Simulation summary

tetragonal MnOsAl [P4/nmm], uniaxial [100] strain of +1% | PBEsol+DMFT | largest paramagnetic-state d-shell local moment at long times 0.536 μ_B | largest instantaneous d-electron local moment 2.045 μ_B | QP mass enhancement 1.376
VNbP2 [Pmc21], on the lattice of VWP2 | PBEsol+DMFT | largest paramagnetic-state d-shell local moment at long times 0.192 μ_B | largest instantaneous d-electron local moment 1.845 μ_B | QP mass enhancement 1.192
orthorhombic LaPd<sub>2</sub>Pt<sub>2</sub>Ag [Imm2], constrained to the SrPd<sub>2</sub>Pt<sub>2</sub>Ag lattice | PBEsol+DMFT | largest paramagnetic-state d-shell local moment at long times 0.039 μ_B | largest instantaneous d-electron local moment 0.757 μ_B | QP mass enhancement 1.024
tetragonal CaIrMnSi<sub>2</sub> [I-4m2] | PBEsol+DMFT | largest paramagnetic-state d-shell local moment at long times 2.479 μ_B | largest instantaneous d-electron local moment 2.896 μ_B
tetragonal RhNi<sub>2</sub>Ag<sub>3</sub> [P4/mmm], constrained to the RhNi<sub>2</sub>Zn<sub>3</sub> lattice | PBEsol+DMFT | largest paramagnetic-state d-shell local moment at long times 0.306 μ_B | largest instantaneous d-electron local moment 1.185 μ_B | QP mass enhancement 1.773
monoclinic Ta<sub>2</sub>FeMo<sub>2</sub>Ni [C2/m] | PBEsol+DMFT | largest paramagnetic-state d-shell local moment at long times 0.354 μ_B | largest instantaneous d-electron local moment 1.825 μ_B | QP mass enhancement 1.222
cubic Rh<sub>3</sub>Ir [Pm-3m] | PBEsol+DMFT | largest paramagnetic-state d-shell local moment at long times 0.114 μ_B | largest instantaneous d-electron local moment 1.308 μ_B | QP mass enhancement 1.148
orthorhombic HfV<sub>5</sub> [Cmmm] | PBEsol+DMFT | largest paramagnetic-state d-shell local moment at long times 0.735 μ_B | largest instantaneous d-electron local moment 2.022 μ_B | QP mass enhancement 1.424
monoclinic FePt<sub>2</sub>Ni<sub>2</sub> [C2/m] | PBEsol+DMFT | largest paramagnetic-state d-shell local moment at long times 2.562 μ_B | largest instantaneous d-electron local moment 2.791 μ_B
hexagonal MgTi<sub>4</sub>SnC<sub>2</sub> [P-6m2] | PBEsol+DMFT | largest paramagnetic-state d-shell local moment at long times 0.096 μ_B | largest instantaneous d-electron local moment 1.582 μ_B | QP mass enhancement 1.121
monoclinic NiFBr [P2<sub>1</sub>/m] | PBEsol+DMFT | largest paramagnetic-state d-shell local moment at long times 1.906 μ_B | largest instantaneous d-electron local moment 1.931 μ_B
trigonal Ti<sub>3</sub>VC<sub>2</sub>P<sub>2</sub> [P3m1] | PBEsol+DMFT | largest paramagnetic-state d-shell local moment at long times 0.173 μ_B | largest instantaneous d-electron local moment 1.787 μ_B | QP mass enhancement 1.144